First-principles data

With PBEsol, we obtain for CaZrN2O8 (P-3) a lowest optical phonon frequency at Γ (imaginary shown as negative) of -70.35 cm⁻¹, a direction-averaged optical dielectric constant of 3.941, a directionally averaged long-wavelength refractive index of 1.985 and a birefringence Δn (ne − no) of 0.024.

With PBEsol, we obtain for AgCu2Al4 (R-3m) a lowest optical phonon frequency at Γ (imaginary shown as negative) of 93.10 cm⁻¹.

Calculations on CoPt3Ni2Si3 (Imm2) with MACE-MPA-0 (machine-learned potential) yield a lowest optical phonon frequency at Γ (imaginary shown as negative) of -30.42 cm⁻¹.

Calculations on HfZrIr2Co2Pb2 (P-4m2) with PBEsol yield a lowest optical phonon frequency at Γ (imaginary shown as negative) of 67.03 cm⁻¹.

Calculations on ScPd2Al3 (P6/mmm) with HSE06 yield a lowest optical phonon frequency at Γ (imaginary shown as negative) of 43.88 cm⁻¹.

With GFN1-xTB (tight binding), we obtain for TaW3S8 (P-6m2) (remark: doubtful: it relaxed to a cell whose proportions differ from the given one's by over 8%) a lowest optical phonon frequency at Γ (imaginary shown as negative) of 11.00 cm⁻¹.

With PET-OMat-S (machine-learned potential), we obtain for Ru5NiAl6 (Cmmm) a lowest optical phonon frequency at Γ (imaginary shown as negative) of 110.4 cm⁻¹.

Calculations on MnCoGe (I4mm) with SevenNet-l3i5 (machine-learned potential) (remark: doubtful: it relaxed to a cell whose proportions differ from the given one's by over 8%) yield a lowest optical phonon frequency at Γ (imaginary shown as negative) of 141.7 cm⁻¹.

Calculations on CsHgCl3 (Pm-3m) (same cell size and shape as CsPbCl3) with MACE-MPA-0 (machine-learned potential) yield a lowest optical phonon frequency at Γ (imaginary shown as negative) of -91.04 cm⁻¹.

Calculations on CsCuC2 (P4/mmm) with SevenNet-0 (machine-learned potential) yield a lowest optical phonon frequency at Γ (imaginary shown as negative) of 41.60 cm⁻¹.

Calculations on Ti2CrIr2NiIn2 (P-4m2) with PET-OMat-S (machine-learned potential) yield a lowest optical phonon frequency at Γ (imaginary shown as negative) of 43.91 cm⁻¹.

Calculations on SnGe2Si3N8 (Cc) with r2SCAN yield a lowest optical phonon frequency at Γ (imaginary shown as negative) of 106.1 cm⁻¹, a direction-averaged optical dielectric constant of 4.513 and a directionally averaged long-wavelength refractive index of 2.124.

Calculations on SnBrCl (Cmmm) with r2SCAN yield a lowest optical phonon frequency at Γ (imaginary shown as negative) of -49.92 cm⁻¹.

With PET-OMat-S (machine-learned potential), we obtain for Pd3Co2In2 (C2/m) a lowest optical phonon frequency at Γ (imaginary shown as negative) of 79.46 cm⁻¹.

Calculations on Nb3Mn5Co3Ga (P3m1) with PET-OMat-S (machine-learned potential) yield a lowest optical phonon frequency at Γ (imaginary shown as negative) of 99.30 cm⁻¹.

Calculations on HfZrGe2O8 (P-42m) with PBEsol yield a lowest optical phonon frequency at Γ (imaginary shown as negative) of -270.8 cm⁻¹, an absorption edge at α = 10 μm⁻¹ of 3.603 eV, a reflectivity at 589 nm of 19.06 %, an extinction coefficient κ (λ = 589 nm) of 0.227, a real refractive index (193 nm) of 2.762 and an extinction coefficient κ (λ = 193 nm) of 0.849.

Calculations on NiAgPd3Al (P-6m2) with EAM (force field) yield a lowest optical phonon frequency at Γ (imaginary shown as negative) of -58.50 cm⁻¹.

With HISS+SOC, we obtain for SrTaNO2 (P4mm) a lowest optical phonon frequency at Γ (imaginary shown as negative) of 124.5 cm⁻¹.

With PBEsol, we obtain for Co2FePd (P4/nmm) a lowest optical phonon frequency at Γ (imaginary shown as negative) of 94.14 cm⁻¹.

Calculations on Ir8Ga (I4/mmm) with MACE-MPA-0 (machine-learned potential) yield a lowest optical phonon frequency at Γ (imaginary shown as negative) of 90.40 cm⁻¹.

With PET-MAD-S 1.6 (machine-learned potential), we obtain for Ga5N2PAs2 (Imm2) a lowest optical phonon frequency at Γ (imaginary shown as negative) of 75.78 cm⁻¹.

Calculations on Al2AgCu4 (R3m) with EAM (force field) yield a lowest optical phonon frequency at Γ (imaginary shown as negative) of 37.54 cm⁻¹.

Calculations on MgTiFe4 (F-43m) with EAM (force field) yield a lowest optical phonon frequency at Γ (imaginary shown as negative) of 137.6 cm⁻¹.

Calculations on RuCuAl4 (C2/m) with PET-OMat-S (machine-learned potential) (remark: doubtful: it relaxed to a cell whose proportions differ from the given one's by over 8%) yield a lowest optical phonon frequency at Γ (imaginary shown as negative) of 111.9 cm⁻¹.